[GGA-PBEsol] tetragonal InZr in #123: electron-phonon resistivity at 300 K = 16 micro-ohm cm
[GGA-PBEsol] NaAgAl in Cmcm: electron-phonon resistivity at 300 K = 10 micro-ohm cm
[r²SCAN] hexagonal B2ClY2 in #194: electron-phonon resistivity at 300 K = 18 micro-ohm cm
[GGA-PBEsol] AsCNb2 MAX phase in #194: electron-phonon resistivity at 300 K = 17 micro-ohm cm; vs lab value: resistivity = 130 μΩ cm (211 MAX phase, 300 K)
[r²SCAN] orthorhombic Cd3LuMg3Sc in #25: electron-phonon resistivity at 300 K = 12 micro-ohm cm
[GGA-PBEsol] orthorhombic GaZnZr in #65: electron-phonon resistivity at 300 K = 26 micro-ohm cm
[GGA-PBEsol] tetragonal Al3BeCa in #107: electron-phonon resistivity at 300 K = 9 micro-ohm cm
[GGA-PBEsol] cubic AlCl3La3 in #221: electron-phonon resistivity at 300 K = 25 micro-ohm cm
[GGA-PBEsol] hexagonal LiRe2 in #194: electron-phonon resistivity at 300 K = 22 micro-ohm cm
[GGA-PBEsol] cubic MgRh2Zn in #225: electron-phonon resistivity at 300 K = 7 micro-ohm cm
[GGA-PBEsol] ThCr2Si2-type Ir2LaSi2: electron-phonon resistivity at 300 K = 22 micro-ohm cm
[GGA-PBEsol] tetragonal CaP2Tc2 in #139: electron-phonon resistivity at 300 K = 20 micro-ohm cm
[r²SCAN] orthorhombic GeSnYb in #63: electron-phonon resistivity at 300 K = 24 micro-ohm cm
[GGA-PBEsol] orthorhombic N2Zr3 in #71: electron-phonon resistivity at 300 K = 24 micro-ohm cm
[GGA-PBEsol] hexagonal Au4RbTh in #191: electron-phonon resistivity at 300 K = 19 micro-ohm cm
[GGA-PBEsol] trigonal Sr2N (distrontium nitride) in #164: electron-phonon resistivity at 300 K = 8 micro-ohm cm
[GGA-PBEsol] cubic ThAs (thorium monoarsenide) in #225: electron-phonon resistivity at 300 K = 14 micro-ohm cm
[r²SCAN] trigonal HK2 in #164: electron-phonon resistivity at 300 K = 12 micro-ohm cm
[r²SCAN] orthorhombic IrSi2Th in #63: electron-phonon resistivity at 300 K = 23 micro-ohm cm
[r²SCAN] tetragonal Cd2SnY in #123: electron-phonon resistivity at 300 K = 12 micro-ohm cm
[r²SCAN] trigonal NaO9Re3 in #164: electron-phonon resistivity at 300 K = 6 micro-ohm cm
[GGA-PBEsol] tetragonal AsCuHfSi in #129: electron-phonon resistivity at 300 K = 17 micro-ohm cm
[r²SCAN] cubic Cu2HfZn in #225: electron-phonon resistivity at 300 K = 17 micro-ohm cm
[GGA-PBEsol] hexagonal AsCaH2Ni in #187: electron-phonon resistivity at 300 K = 19 micro-ohm cm